compound, system, functional, remark, result
N2H4 on CO/Ir(111) at a precoverage of 7.8 CO/nm², periodic surface cell of 1.03 square nanometres, rev-vdW-DF2, "this method missed its lab check on clean surfaces; the layer rearranges into a higher form than its reference, and a lower one may exist", chemisorption or physisorption energy (negative if bound) -1.49 eV; shift in adsorption energy vs. the clean surface (positive if weaker) 0.23 eV
CH2CHCHCH2 adsorbed on O-precovered Rh(211) with 5.6 O atoms per nm², periodic surface cell of 1.07 square nanometres, rev-vdW-DF2, "this method missed its lab check on clean surfaces; the layer rearranges into a higher form than its reference, and a lower one may exist; the search may have missed a lower arrangement of the layer", chemisorption or physisorption energy (negative if bound) -2.25 eV; shift in adsorption energy vs. the clean surface (positive if weaker) 0.63 eV
Ru(cymene)(tmm) adsorbed on Ru(0001) precovered with 3.8 NH per nm², "1.59 nm² cell, cymene: p-cymene, tmm: trimethylenemethane", rev-vdW-DF2, this method missed its lab check on clean surfaces, chemisorption or physisorption energy (negative if bound) -0.96 eV; shift in adsorption energy vs. the clean surface (positive if weaker) 0.83 eV
"CO on bare germanium(111), (2×2) with adatoms and rest atoms", 0.60 intact molecules per nm², RPBE-D3//r²SCAN+rVV10, "the same calculation in r2SCAN+rVV10 missed its lab check; at best metastable, as a reacted form is lower in r2SCAN+rVV10", "E_slab+ads − E_slab − E_ads,free -0.15 eV"
"Al(CH3)2Cl/RuAl(100) (Al-terminated, Al precoverage 14.9 nm⁻²)", periodic surface cell of 1.07 square nanometres, optB88-vdW//rev-vdW-DF2, the same calculation in rev-vdW-DF2 missed its lab check on clean surfaces; the layer is metastable, chemisorption or physisorption energy (negative if bound) -1.26 eV; shift in adsorption energy vs. the clean surface (positive if weaker) 0.53 eV
CH3(ad) on a Mo(110) slab preloaded with 2.3 C5H4Et groups per nm², periodic surface cell of 1.75 square nanometres, RPBE//rev-vdW-DF2, the same calculation in rev-vdW-DF2 missed its lab check on clean surfaces, chemisorption or physisorption energy (negative if bound) -1.38 eV
Al(C2H5)3 on hfac-precovered (1.1 nm⁻²) Al-terminated θ-CuAl2(001), "1.83 nm² cell, hfac: hexafluoroacetylacetonate", rev-vdW-DF2, this method missed its lab check on clean surfaces; the surface itself rearranges, chemisorption or physisorption energy (negative if bound) -1.40 eV
"adsorbed ScBr3 on Al3Sc(111) (mixed Al/Sc termination, H precoverage 10.3 nm⁻²)", periodic surface cell of 1.16 square nanometres, r²SCAN+rVV10//rev-vdW-DF2, the same calculation in rev-vdW-DF2 missed its lab check on clean surfaces, chemisorption or physisorption energy (negative if bound) -2.67 eV; shift in adsorption energy vs. the clean surface (positive if weaker) 0.69 eV